Relaxed structures from a DFT study of F on As's site in Ga3AlAs4 (P-43m)

They can include metastable forms and reference structures, such as a clean host or a free molecule. Learned potentials proposed many of the starting structures, and made any amorphous part.

A periodic cell (Al6As23FGa18, charge +2), relaxed in HSE06 with forces of up to 0.37 eV/Å left:
48
Lattice="-5.6712 -5.6712 5.6712 -5.6712 5.6712 5.6712 -5.6712 0 -11.3425" pbc="T T T"
As -7.058 -1.38 -9.941
As -7.12 1.364 -7.067
Ga -8.286 -2.608 -5.939
Al -11.343 0.033 -5.665
Ga -8.547 2.842 -5.683
Al -11.286 -5.578 -5.616
Al -5.646 0.022 -5.638
F -10.297 -4.526 -4.657
As -9.924 1.42 -4.256
As -7.08 -1.42 -4.223
As -4.231 1.401 -4.222
Ga -11.349 2.843 -2.88
Ga -8.504 0.036 -2.845
Ga -2.808 -0.023 -2.812
Ga -5.645 2.818 -2.82
Ga -11.617 -2.597 -2.607
As -12.737 1.368 -1.453
As -7.063 -4.213 -1.403
As -15.615 -1.379 -1.386
As -9.88 -1.417 -1.417
As -4.247 -1.416 -1.409
As -7.079 1.415 -1.417
As -9.967 4.229 -1.396
Ga -8.512 -2.854 0.042
Al -11.302 0.024 0.012
Al -5.668 -0.004 0
Ga -8.471 2.828 0.017
As -12.722 -1.45 1.364
As -7.084 -1.416 1.41
As -9.887 1.409 1.422
As -4.279 1.428 1.426
As -7.071 4.266 1.416
Ga -5.703 -2.869 2.81
Ga -8.489 -0.018 2.849
Ga -2.856 -0.008 2.788
Ga -11.284 2.824 2.825
Ga -5.677 2.856 2.853
Ga -13.908 -0.274 3.09
As -4.318 -1.402 4.224
As -7.075 -4.263 4.269
As -9.925 -1.416 4.257
As -7.083 1.419 4.251
Ga -8.537 -2.875 5.647
Al -11.315 0 5.684
Ga -8.477 2.854 5.659
As -7.128 -1.399 7.033
As -9.913 1.445 7.072
Ga -8.56 -0.003 8.491

A periodic cell (Al6As23FGa18, charge +1, net moment 1 μB), relaxed in HSE06 with forces of up to 0.37 eV/Å left:
48
Lattice="-5.6712 -5.6712 5.6712 -5.6712 5.6712 5.6712 -5.6712 0 -11.3425" pbc="T T T"
As -7.133 1.366 -7.08
As -9.944 -1.494 -7.03
Ga -8.349 -2.836 -5.712
Al -11.34 -0.007 -5.67
Al -5.628 0.003 -5.703
Ga -8.537 2.853 -5.692
Al -11.439 -5.537 -5.527
F -10.863 -4.355 -4.32
As -7.02 -1.421 -4.261
As -9.912 1.404 -4.278
Ga -8.477 -0.007 -2.884
Ga -11.311 2.845 -2.874
Ga -5.647 2.81 -2.85
Ga -11.526 -2.821 -2.825
Ga -2.828 -0.021 -2.847
As -9.876 -1.514 -1.53
As -12.69 1.381 -1.456
As -9.891 4.295 -1.491
As -4.234 -1.419 -1.414
As -7.075 1.4 -1.441
As -15.643 -1.299 -1.305
Al -11.27 -0.054 -0.075
Ga -8.48 -2.86 -0.013
Al -5.655 0.01 0.004
Ga -8.469 2.851 -0.039
As -12.692 -1.458 1.339
As -9.9 -4.267 1.397
As -7.069 -1.427 1.397
As -1.445 -1.437 1.429
As -9.886 1.396 1.354
As -7.068 4.258 1.411
As -4.261 1.428 1.46
Ga -5.683 -2.86 2.833
Ga -13.986 -0.049 2.835
Ga -8.484 -0.006 2.809
Ga -11.267 2.823 2.806
Ga -2.882 -0.063 2.854
Ga -5.665 2.886 2.89
As -7.112 -4.255 4.246
As -9.926 -1.413 4.225
As -12.696 1.445 4.243
As -7.075 1.408 4.249
Ga -8.552 -2.855 5.643
Al -11.32 -0.015 5.664
Ga -8.504 2.812 5.661
As -7.145 -1.407 7.048
As -9.929 1.411 7.09
Ga -8.536 0.005 8.532

A periodic cell (Al6As23FGa18), relaxed in HSE06 with forces of up to 0.34 eV/Å left:
48
Lattice="-5.6712 -5.6712 5.6712 -5.6712 5.6712 5.6712 -5.6712 0 -11.3425" pbc="T T T"
As -7.145 -1.475 -9.866
Ga -8.587 -0.149 -8.381
As -7.168 1.357 -7.041
As -9.846 -1.663 -6.841
Al -5.591 -0.04 -5.774
Al -11.3 -0.061 -5.672
Ga -8.536 2.877 -5.649
Ga -8.364 -3.289 -5.258
F -11.109 -4.326 -4.325
As -6.99 -1.452 -4.319
As -9.919 1.403 -4.262
Ga -8.431 -0.035 -2.93
Ga -2.841 -0.007 -2.878
Ga -11.591 -2.814 -2.798
Ga -14.198 0.042 -2.765
Ga -11.271 2.884 -2.818
As -9.773 4.466 -1.675
As -9.84 -1.547 -1.569
As -7.066 1.406 -1.463
As -4.205 -1.406 -1.405
As -12.668 1.409 -1.416
As -15.662 -1.284 -1.276
Al -11.234 -0.087 -0.127
Ga -8.488 2.925 -0.138
Ga -8.435 -2.898 -0.048
Al -5.657 0.014 0.009
Al -0.201 0.109 0.14
As -12.678 -1.41 1.342
As -9.88 1.434 1.305
As -9.916 -4.266 1.359
As -7.061 -1.441 1.401
As -7.072 4.256 1.392
As -4.259 1.389 1.509
Ga -14.027 0.403 2.38
Ga -11.318 -2.838 2.798
Ga -8.475 0.022 2.775
Ga -11.248 2.859 2.817
Ga -5.647 -2.818 2.898
Ga -5.672 2.889 2.897
As -7.143 -4.243 4.221
As -9.908 -1.408 4.217
As -12.668 1.413 4.193
As -7.061 1.389 4.269
Ga -8.563 -2.866 5.669
Al -11.317 -0.013 5.65
Ga -8.509 2.792 5.682
As -7.176 -1.383 7.065
As -9.947 1.412 7.116

A periodic cell (Al6As23FGa18, charge -1, net moment 1 μB), relaxed in HSE06 with forces of up to 0.30 eV/Å left:
48
Lattice="-5.6712 -5.6712 5.6712 -5.6712 5.6712 5.6712 -5.6712 0 -11.3425" pbc="T T T"
Ga -8.442 0.053 -8.47
As -6.903 1.541 -7.272
As -9.89 -1.345 -7.068
Ga -8.449 2.759 -5.792
Al -5.696 0.092 -5.71
Al -11.222 5.499 -5.569
Ga -8.894 -2.853 -5.294
As -12.718 -1.326 -4.253
As -7.116 -1.334 -4.315
As -9.918 1.455 -4.278
Ga -10.942 -2.861 -3.289
Ga -5.701 -2.751 -2.914
Ga -14.143 0.068 -2.832
Ga -8.48 0.062 -2.835
Ga -2.763 0.058 -2.786
Ga -11.425 2.762 -2.807
As -7.16 -4.216 -1.532
As -9.954 -1.358 -1.487
As -4.266 -1.376 -1.441
As -7.061 1.478 -1.415
As -9.998 4.233 -1.402
As -12.931 1.545 -1.286
Ga -8.536 -2.756 -0.061
Al -11.382 0.071 -0.1
Al -5.653 0.046 0
Ga -8.507 2.866 0.005
As -12.702 -1.462 1.309
F -15.652 0.142 1.33
As -9.867 -4.225 1.402
As -7.075 -1.398 1.398
As -9.958 1.444 1.382
As -4.2 1.445 1.393
As -7.08 4.317 1.387
Ga -11.296 -2.816 2.815
Ga -14.12 -0.241 2.844
Ga -8.508 0.042 2.794
Ga -5.657 2.863 2.767
Ga -5.637 -2.772 2.873
As -9.897 -1.384 4.236
As -7.098 1.483 4.199
As -6.947 -4.255 4.372
Al -11.364 0.057 5.601
Al -5.687 0.07 5.623
Ga -8.543 2.852 5.64
Ga -8.437 -2.769 5.687
As -9.961 1.452 7.073
As -7.134 4.217 7.104
As -9.883 -1.436 9.855

A periodic cell (Al6As23FGa18, charge -2), relaxed in HSE06 with forces of up to 0.34 eV/Å left:
48
Lattice="-5.6712 -5.6712 5.6712 -5.6712 5.6712 5.6712 -5.6712 0 -11.3425" pbc="T T T"
As -7.111 -1.446 -9.882
Ga -8.531 -0.08 -8.378
As -7.135 1.418 -7.023
As -9.812 -1.609 -6.872
Al -5.667 -0.022 -5.712
Al -11.298 -0.1 -5.605
Ga -8.479 2.887 -5.598
Ga -8.328 -3.186 -5.309
F -10.746 -4.558 -5.026
As -7.012 -1.372 -4.204
As -9.915 1.422 -4.238
As -12.573 -1.607 -4.134
Ga -8.835 -4.677 -3.2
Ga -2.941 0.035 -2.929
Ga -5.636 -2.784 -2.764
Ga -14.072 -0.082 -2.847
Ga -8.476 0.023 -2.807
Ga -11.269 2.882 -2.787
Ga -10.966 -3.214 -2.673
As -9.843 4.468 -1.577
As -7.109 -4.194 -1.418
As -4.211 -1.384 -1.37
As -12.684 1.404 -1.443
As -7.076 1.477 -1.399
As -9.873 -1.365 -1.344
Ga -8.582 2.932 -0.087
Al -11.354 -0.025 0.039
Al -5.66 0.042 0.021
Ga -8.433 -2.76 0.054
As -9.997 -4.171 1.358
As -9.932 1.468 1.415
As -7.122 4.256 1.406
As -7.016 -1.377 1.5
As -12.924 -1.206 1.508
As -4.225 1.391 1.468
Ga -11.428 -2.718 2.79
Ga -5.679 2.822 2.838
Ga -5.599 -2.842 2.919
Ga -8.508 0.044 2.855
As -7.211 -4.25 4.139
As -4.252 4.238 4.246
As -9.922 -1.409 4.279
As -7.049 1.383 4.314
Al -5.898 5.564 5.477
Ga -8.456 -2.825 5.724
Al -11.382 0.013 5.651
Ga -8.502 2.804 5.719
As -9.916 1.359 7.115

A periodic cell (Al6As23FGa18, charge +1, net moment 1 μB), relaxed in HSE06 with forces of up to 0.36 eV/Å left:
48
Lattice="-5.6712 -5.6712 5.6712 -5.6712 5.6712 5.6712 -5.6712 0 -11.3425" pbc="T T T"
As -7.106 1.356 -7.053
Ga -8.287 -2.666 -5.875
Al -11.337 -5.582 -5.663
Al -11.326 0.02 -5.65
Al -5.626 -0.031 -5.658
Ga -8.498 2.858 -5.647
F -10.437 -4.408 -4.771
As -12.716 4.279 -4.253
As -7.061 -1.437 -4.204
As -9.914 1.423 -4.248
As -4.251 1.402 -4.242
Ga -8.496 0.022 -2.842
Ga -2.831 -0.028 -2.849
Ga -5.66 2.829 -2.826
Ga -11.308 2.862 -2.83
Ga -11.559 -2.643 -2.61
As -15.598 -1.39 -1.372
As -9.855 -1.435 -1.399
As -4.231 -1.422 -1.409
As -12.705 1.36 -1.43
As -7.07 1.404 -1.411
As -9.887 4.267 -1.425
Ga -8.464 -2.887 0.031
Al -11.303 -0.027 0.043
Al -5.658 -0.013 0.005
Ga -8.481 2.835 -0.001
As -12.744 -1.418 1.434
As -7.077 -1.42 1.421
As -9.887 1.409 1.425
As -4.261 1.418 1.434
As -7.064 4.243 1.425
Ga -5.686 -2.871 2.817
Ga -2.843 -0.02 2.809
Ga -14.189 0.072 2.792
Ga -8.49 -0.018 2.851
Ga -11.298 2.791 2.874
Ga -5.665 2.845 2.87
As -7.107 -4.268 4.229
As -9.919 -1.423 4.264
As -4.292 -1.429 4.253
As -12.731 1.398 4.272
As -7.078 1.409 4.27
Ga -8.525 -2.874 5.651
Al -11.322 -0.011 5.686
Ga -8.474 2.846 5.681
As -7.105 -1.419 7.056
As -9.902 1.419 7.09
Ga -8.532 -0.007 8.515

A periodic cell (Al6As23FGa18, charge -4), relaxed in HSE06 with forces of up to 0.55 eV/Å left:
48
Lattice="-5.6712 -5.6712 5.6712 -5.6712 5.6712 5.6712 -5.6712 0 -11.3425" pbc="T T T"
Ga -8.476 -0.005 -8.405
As -6.964 1.502 -7.204
As -9.795 -1.485 -6.963
Al -11.309 -0.064 -5.651
Al -5.667 0.014 -5.747
Ga -8.423 2.758 -5.679
F -10.357 -4.969 -5.211
Ga -8.729 -3.074 -5.004
As -12.638 -1.495 -4.169
As -7.005 -1.314 -4.222
As -9.913 1.408 -4.227
As -12.766 4.203 -4.204
Ga -10.693 -3.14 -3.138
Ga -2.876 0.043 -2.898
Ga -5.67 -2.772 -2.79
Ga -14.061 -0.022 -2.806
Ga -8.462 0.018 -2.78
Ga -11.352 2.756 -2.723
As -9.881 4.308 -1.487
As -7.038 -4.212 -1.355
As -9.906 -1.382 -1.38
As -4.208 -1.392 -1.397
As -7.062 1.489 -1.387
As -12.868 1.479 -1.266
Ga -8.426 -2.738 0.016
Al -11.4 -0.029 -0.003
Al -5.652 0.03 -0.012
Ga -8.592 2.864 -0.018
As -9.919 -4.2 1.34
As -9.974 1.422 1.44
As -4.195 1.38 1.382
As -7.104 4.256 1.393
As -7.028 -1.354 1.48
As -12.872 -1.335 1.467
Ga -14.447 0.574 2.609
Ga -5.666 2.768 2.749
Ga -11.377 -2.776 2.765
Ga -5.587 -2.774 2.909
Ga -8.513 0.046 2.857
As -4.222 4.111 4.144
As -7.134 -4.236 4.196
As -9.929 -1.405 4.256
As -7.058 1.415 4.279
Al -5.855 5.398 5.399
Ga -8.454 -2.766 5.713
Al -11.325 0.045 5.691
Ga -8.506 2.816 5.716
As -9.906 1.398 7.154

A periodic cell (Al6As23FGa18, charge -3, net moment 1 μB), relaxed in HSE06 with forces of up to 0.47 eV/Å left:
48
Lattice="-5.6712 -5.6712 5.6712 -5.6712 5.6712 5.6712 -5.6712 0 -11.3425" pbc="T T T"
Ga -8.507 -0.057 -8.384
As -7.077 1.446 -7.078
As -9.808 -1.561 -6.901
Al -5.654 -0.017 -5.732
Al -11.293 -0.079 -5.61
Ga -8.441 2.854 -5.611
Ga -8.45 -3.138 -5.228
F -10.76 -4.598 -5.053
As -7.003 -1.341 -4.21
As -9.899 1.422 -4.226
As -12.777 4.206 -4.202
As -12.596 -1.565 -4.147
Ga -8.877 -4.787 -3.209
Ga -2.928 0.026 -2.932
Ga -10.899 -3.148 -2.808
Ga -5.655 -2.774 -2.757
Ga -14.071 -0.059 -2.832
Ga -8.466 0.018 -2.784
Ga -11.281 2.842 -2.753
As -9.834 4.402 -1.541
As -7.105 -4.208 -1.415
As -4.218 -1.376 -1.367
As -12.741 1.43 -1.39
As -7.068 1.489 -1.39
As -9.893 -1.339 -1.324
Ga -8.427 -2.752 0.034
Al -5.663 0.051 0.024
Ga -8.599 2.896 -0.048
Al -11.384 -0.019 0.056
As -9.961 -4.189 1.339
As -7.113 4.257 1.398
As -7.024 -1.37 1.498
As -12.905 -1.255 1.526
As -4.217 1.395 1.46
As -9.952 1.451 1.451
Ga -11.395 -2.745 2.772
Ga -5.674 2.824 2.826
Ga -5.599 -2.819 2.918
Ga -8.506 0.045 2.866
As -7.207 -4.244 4.14
As -4.241 4.215 4.241
As -9.921 -1.41 4.271
As -7.048 1.397 4.314
Al -5.912 5.52 5.455
Al -11.373 0.031 5.649
Ga -8.462 -2.807 5.725
Ga -8.51 2.809 5.721
As -9.922 1.372 7.128

A periodic cell (Al6As23FGa18, charge +2), relaxed in DD-RSH-CAM with forces of up to 0.63 eV/Å left:
48
Lattice="-5.6712 -5.6712 5.6712 -5.6712 5.6712 5.6712 -5.6712 0 -11.3425" pbc="T T T"
As -7.051 -1.372 -9.942
As -7.111 1.356 -7.071
Ga -8.297 -2.622 -5.923
Al -11.343 0.035 -5.665
Ga -8.544 2.838 -5.689
Al -11.278 -5.57 -5.606
Al -5.647 0.021 -5.635
F -10.296 -4.526 -4.656
As -9.926 1.419 -4.258
As -7.079 -1.42 -4.222
As -4.233 1.397 -4.221
Ga -11.354 2.839 -2.877
Ga -8.503 0.037 -2.845
Ga -2.805 -0.023 -2.809
Ga -5.649 2.822 -2.824
Ga -11.601 -2.611 -2.619
As -7.063 -4.211 -1.403
As -15.617 -1.372 -1.378
As -9.879 -1.417 -1.416
As -4.25 -1.412 -1.406
As -12.741 1.361 -1.445
As -7.077 1.415 -1.415
As -9.974 4.237 -1.4
Ga -8.513 -2.855 0.044
Al -11.299 0.023 0.01
Al -5.669 -0.002 0
Ga -8.475 2.833 0.012
As -12.725 -1.442 1.356
As -7.081 -1.413 1.407
As -9.887 1.407 1.418
As -4.283 1.425 1.426
As -7.068 4.269 1.412
Ga -5.703 -2.871 2.809
Ga -8.489 -0.019 2.849
Ga -2.86 -0.013 2.791
Ga -11.282 2.824 2.824
Ga -5.675 2.86 2.857
Ga -13.921 -0.259 3.076
As -4.324 -1.407 4.233
As -7.067 -4.266 4.277
As -9.93 -1.413 4.26
As -7.08 1.418 4.254
Ga -8.539 -2.877 5.647
Al -11.318 0.003 5.682
Ga -8.474 2.858 5.661
As -7.119 -1.404 7.027
As -9.912 1.443 7.067
Ga -8.558 -0.008 8.487

A periodic cell (Al6As23FGa18, charge +1, net moment 1 μB), relaxed in DD-RSH-CAM with forces of up to 0.54 eV/Å left:
48
Lattice="-5.6712 -5.6712 5.6712 -5.6712 5.6712 5.6712 -5.6712 0 -11.3425" pbc="T T T"
As -7.125 1.363 -7.083
As -9.946 -1.501 -7.018
Ga -8.362 -2.851 -5.692
Al -11.339 -0.007 -5.669
Al -5.627 0.003 -5.703
Ga -8.535 2.852 -5.695
Al -11.435 -5.534 -5.523
F -10.864 -4.361 -4.327
As -7.018 -1.421 -4.265
As -9.914 1.403 -4.28
Ga -8.476 -0.008 -2.884
Ga -11.313 2.844 -2.87
Ga -5.65 2.813 -2.852
Ga -11.509 -2.831 -2.836
Ga -2.826 -0.022 -2.845
As -9.877 -1.513 -1.529
As -9.892 4.306 -1.498
As -4.238 -1.416 -1.41
As -12.693 1.378 -1.447
As -7.074 1.398 -1.438
As -15.645 -1.291 -1.296
Al -11.268 -0.056 -0.077
Ga -8.481 -2.861 -0.013
Al -5.655 0.012 0.005
Ga -8.472 2.856 -0.044
As -12.696 -1.449 1.336
As -9.888 1.394 1.348
As -9.903 -4.269 1.396
As -7.066 -1.424 1.394
As -1.44 -1.432 1.428
As -7.065 4.259 1.408
As -4.264 1.426 1.462
Ga -5.681 -2.861 2.832
Ga -14.001 -0.028 2.816
Ga -8.484 -0.006 2.809
Ga -11.267 2.821 2.805
Ga -2.885 -0.067 2.859
Ga -5.662 2.891 2.894
As -9.93 -1.409 4.227
As -12.697 1.441 4.242
As -7.107 -4.257 4.251
As -7.071 1.405 4.251
Ga -8.553 -2.856 5.645
Al -11.322 -0.013 5.664
Ga -8.502 2.814 5.661
As -7.137 -1.41 7.047
As -9.929 1.408 7.087
Ga -8.534 0.002 8.531

A periodic cell (Al6As23FGa18), relaxed in DD-RSH-CAM with forces of up to 0.52 eV/Å left:
48
Lattice="-5.6712 -5.6712 5.6712 -5.6712 5.6712 5.6712 -5.6712 0 -11.3425" pbc="T T T"
As -7.142 -1.471 -9.866
Ga -8.589 -0.153 -8.376
As -7.162 1.355 -7.043
As -9.845 -1.666 -6.832
Al -5.588 -0.039 -5.777
Al -11.298 -0.062 -5.67
Ga -8.534 2.877 -5.65
Ga -8.382 -3.288 -5.255
F -11.112 -4.332 -4.33
As -6.989 -1.452 -4.332
As -9.921 1.402 -4.263
Ga -8.428 -0.037 -2.934
Ga -2.84 -0.007 -2.879
Ga -11.577 -2.824 -2.807
Ga -14.195 0.042 -2.763
Ga -11.27 2.886 -2.814
As -9.77 4.474 -1.678
As -9.838 -1.547 -1.57
As -7.066 1.402 -1.459
As -4.208 -1.403 -1.401
As -12.67 1.414 -1.408
As -15.664 -1.274 -1.267
Al -11.236 -0.09 -0.13
Ga -8.491 2.928 -0.142
Ga -8.433 -2.9 -0.049
Al -5.656 0.016 0.011
Al -0.2 0.113 0.144
As -12.681 -1.402 1.345
As -9.884 1.432 1.297
As -9.92 -4.267 1.357
As -7.058 -1.439 1.398
As -7.07 4.256 1.389
As -4.261 1.386 1.513
Ga -14.044 0.407 2.38
Ga -11.322 -2.837 2.799
Ga -8.476 0.024 2.773
Ga -11.25 2.859 2.816
Ga -5.644 -2.816 2.898
Ga -5.669 2.893 2.902
As -7.139 -4.244 4.223
As -9.909 -1.405 4.219
As -12.668 1.403 4.192
As -7.055 1.384 4.272
Ga -8.564 -2.868 5.672
Al -11.317 -0.014 5.65
Ga -8.506 2.791 5.682
As -7.169 -1.384 7.065
As -9.949 1.408 7.114

A periodic cell (Al6As23FGa18, charge -1, net moment 1 μB), relaxed in DD-RSH-CAM with forces of up to 0.52 eV/Å left:
48
Lattice="-5.6712 -5.6712 5.6712 -5.6712 5.6712 5.6712 -5.6712 0 -11.3425" pbc="T T T"
Ga -8.438 0.053 -8.463
As -6.891 1.547 -7.275
As -9.882 -1.35 -7.056
Ga -8.446 2.756 -5.794
Al -5.696 0.096 -5.712
Al -11.221 5.5 -5.566
Ga -8.895 -2.869 -5.285
As -7.119 -1.334 -4.328
As -9.92 1.457 -4.281
As -12.708 -1.329 -4.246
Ga -10.938 -2.877 -3.292
Ga -5.704 -2.749 -2.918
Ga -14.138 0.07 -2.829
Ga -8.483 0.058 -2.837
Ga -2.76 0.06 -2.781
Ga -11.428 2.759 -2.803
As -7.16 -4.216 -1.532
As -9.967 -1.361 -1.491
As -4.27 -1.373 -1.441
As -7.061 1.476 -1.414
As -10.002 4.242 -1.405
As -12.935 1.551 -1.275
Ga -8.539 -2.755 -0.065
Al -11.385 0.073 -0.102
Al -5.654 0.047 0
Ga -8.51 2.87 0.002
As -12.704 -1.455 1.305
F -15.659 0.139 1.324
As -9.868 -4.228 1.4
As -1.461 -1.452 1.432
As -7.072 -1.399 1.395
As -9.963 1.441 1.378
As -4.199 1.44 1.393
As -7.079 4.322 1.384
Ga -11.298 -2.815 2.813
Ga -14.13 -0.226 2.833
Ga -8.508 0.041 2.793
Ga -5.656 2.864 2.767
Ga -5.633 -2.772 2.876
As -9.899 -1.383 4.24
As -7.094 1.48 4.202
As -6.938 -4.257 4.382
Al -11.366 0.06 5.598
Al -5.684 0.068 5.625
Ga -8.543 2.852 5.64
Ga -8.435 -2.768 5.691
As -9.963 1.448 7.072
As -9.883 -1.433 9.858

A periodic cell (Al6As23FGa18, charge -2), relaxed in DD-RSH-CAM with forces of up to 0.54 eV/Å left:
48
Lattice="-5.6712 -5.6712 5.6712 -5.6712 5.6712 5.6712 -5.6712 0 -11.3425" pbc="T T T"
As -7.106 -1.437 -9.882
Ga -8.532 -0.079 -8.373
As -7.133 1.425 -7.025
As -9.81 -1.612 -6.863
Al -5.669 -0.018 -5.716
Al -11.297 -0.103 -5.605
Ga -8.479 2.891 -5.594
Ga -8.341 -3.19 -5.305
F -10.744 -4.561 -5.024
As -7.012 -1.373 -4.214
As -9.919 1.42 -4.242
As -12.564 -1.61 -4.132
Ga -8.841 -4.705 -3.201
Ga -2.945 0.035 -2.931
Ga -5.639 -2.787 -2.764
Ga -14.066 -0.081 -2.848
Ga -8.478 0.021 -2.811
Ga -11.265 2.886 -2.787
Ga -10.965 -3.214 -2.687
As -9.839 4.48 -1.582
As -7.113 -4.206 -1.421
As -4.213 -1.382 -1.366
As -12.685 1.41 -1.441
As -7.073 1.471 -1.397
As -9.881 -1.367 -1.346
Ga -8.582 2.934 -0.091
Al -11.358 -0.024 0.037
Al -5.659 0.043 0.022
Ga -8.432 -2.762 0.052
As -10.004 -4.169 1.354
As -9.934 1.467 1.408
As -7.12 4.256 1.405
As -7.01 -1.376 1.498
As -12.927 -1.196 1.512
As -4.227 1.389 1.469
Ga -11.431 -2.715 2.792
Ga -5.678 2.825 2.844
Ga -5.595 -2.844 2.921
Ga -8.509 0.045 2.853
As -7.208 -4.252 4.141
As -9.923 -1.408 4.284
As -7.045 1.377 4.318
As -4.251 4.248 4.252
Al -5.89 5.575 5.486
Ga -8.454 -2.826 5.727
Al -11.384 0.012 5.651
Ga -8.498 2.804 5.721
As -9.917 1.353 7.112

A periodic cell (Al6As23FGa18, charge -3, net moment 1 μB), relaxed in DD-RSH-CAM with forces of up to 0.54 eV/Å left:
48
Lattice="-5.6712 -5.6712 5.6712 -5.6712 5.6712 5.6712 -5.6712 0 -11.3425" pbc="T T T"
Ga -8.51 -0.057 -8.377
As -7.07 1.452 -7.085
As -9.905 4.227 -7.092
As -9.809 -1.568 -6.893
Al -5.657 -0.013 -5.736
Al -11.297 -0.081 -5.614
Ga -8.439 2.854 -5.61
Ga -8.457 -3.138 -5.225
F -10.757 -4.607 -5.05
As -7.006 -1.343 -4.215
As -9.909 1.419 -4.236
As -12.772 4.216 -4.199
As -12.585 -1.569 -4.145
Ga -8.879 -4.802 -3.207
Ga -2.925 0.027 -2.935
Ga -10.895 -3.143 -2.814
Ga -5.651 -2.777 -2.762
Ga -14.065 -0.057 -2.836
Ga -8.471 0.023 -2.79
Ga -11.282 2.84 -2.753
As -9.837 4.417 -1.552
As -7.114 -4.209 -1.423
As -4.211 -1.376 -1.367
As -12.743 1.429 -1.38
As -7.062 1.482 -1.387
As -9.894 -1.342 -1.326
Ga -8.601 2.902 -0.06
Ga -8.429 -2.755 0.041
Al -5.655 0.049 0.021
Al -11.38 -0.017 0.06
As -9.973 -4.191 1.341
As -9.944 1.454 1.444
As -7.109 4.248 1.4
As -7.016 -1.363 1.496
As -12.913 -1.24 1.525
As -4.219 1.391 1.461
Ga -11.403 -2.739 2.771
Ga -5.668 2.824 2.836
Ga -5.596 -2.822 2.915
Ga -8.513 0.038 2.867
As -7.202 -4.246 4.146
As -9.93 -1.411 4.283
As -7.051 1.391 4.313
Al -5.901 5.53 5.467
Al -11.387 0.03 5.646
Ga -8.461 -2.808 5.73
Ga -8.507 2.808 5.726
As -9.929 1.361 7.118

A periodic cell (Al6As23FGa18, charge +1, net moment 1 μB), relaxed in DD-RSH-CAM with forces of up to 0.61 eV/Å left:
48
Lattice="-5.6712 -5.6712 5.6712 -5.6712 5.6712 5.6712 -5.6712 0 -11.3425" pbc="T T T"
As -7.04 -1.386 -9.924
As -7.098 1.351 -7.057
Ga -8.302 -2.686 -5.849
Al -11.334 -5.58 -5.658
Al -5.627 -0.03 -5.656
Ga -8.496 2.854 -5.652
Al -11.325 0.019 -5.649
F -10.441 -4.417 -4.772
As -9.916 1.422 -4.25
As -7.057 -1.436 -4.205
As -4.255 1.402 -4.242
Ga -8.496 0.021 -2.843
Ga -2.831 -0.027 -2.847
Ga -5.666 2.835 -2.827
Ga -11.311 2.859 -2.827
Ga -11.536 -2.661 -2.624
As -15.598 -1.383 -1.365
As -9.856 -1.433 -1.396
As -4.234 -1.42 -1.405
As -12.709 1.357 -1.423
As -7.069 1.402 -1.41
As -9.889 4.28 -1.433
Ga -8.466 -2.888 0.031
Al -11.302 -0.026 0.041
Al -5.658 -0.012 0.005
Ga -8.481 2.842 -0.008
As -12.751 -1.407 1.431
As -7.075 -1.417 1.418
As -9.888 1.409 1.418
As -4.265 1.417 1.434
As -7.061 4.246 1.423
Ga -5.685 -2.871 2.817
Ga -8.49 -0.016 2.85
Ga -2.849 -0.024 2.813
Ga -14.198 0.09 2.781
Ga -11.297 2.79 2.872
Ga -5.663 2.848 2.874
As -7.102 -4.27 4.234
As -9.922 -1.419 4.266
As -4.294 -1.436 4.265
As -12.733 1.394 4.27
As -7.075 1.406 4.273
Ga -8.525 -2.875 5.651
Al -11.324 -0.01 5.685
Ga -8.471 2.849 5.682
As -7.095 -1.424 7.053
As -9.902 1.417 7.086
Ga -8.529 -0.01 8.51

A periodic cell (Al6As23FGa18, charge -4), relaxed in DD-RSH-CAM with forces of up to 0.58 eV/Å left:
48
Lattice="-5.6712 -5.6712 5.6712 -5.6712 5.6712 5.6712 -5.6712 0 -11.3425" pbc="T T T"
Ga -8.478 -0.004 -8.401
As -6.951 1.502 -7.211
As -9.791 -1.492 -6.953
Al -5.663 0.013 -5.753
Ga -8.42 2.753 -5.682
Al -11.306 -0.068 -5.648
F -10.364 -4.963 -5.205
Ga -8.728 -3.073 -5.002
As -12.627 -1.498 -4.161
As -7.011 -1.315 -4.231
As -9.923 1.414 -4.234
As -12.758 4.214 -4.202
Ga -10.695 -3.139 -3.138
Ga -2.869 0.044 -2.897
Ga -5.666 -2.776 -2.803
Ga -14.055 -0.018 -2.805
Ga -8.471 0.023 -2.788
Ga -11.359 2.753 -2.719
As -9.881 4.318 -1.505
As -7.047 -4.207 -1.365
As -9.91 -1.385 -1.385
As -4.206 -1.394 -1.4
As -7.059 1.481 -1.385
As -12.87 1.476 -1.248
Ga -8.434 -2.742 0.024
Al -11.399 -0.034 0.002
Al -5.647 0.027 -0.015
Ga -8.593 2.87 -0.029
As -9.929 -4.206 1.347
As -9.965 1.418 1.429
As -4.2 1.375 1.383
As -7.099 4.252 1.392
As -12.886 -1.326 1.466
As -7.023 -1.349 1.478
Ga -14.448 0.575 2.605
Ga -11.386 -2.771 2.763
Ga -5.664 2.768 2.758
Ga -5.58 -2.776 2.903
Ga -8.518 0.041 2.86
As -7.126 -4.231 4.201
As -4.217 4.121 4.153
As -9.935 -1.409 4.267
As -7.058 1.407 4.286
Al -5.843 5.415 5.411
Ga -8.452 -2.767 5.723
Al -11.338 0.046 5.684
Ga -8.503 2.817 5.721
As -9.912 1.385 7.143
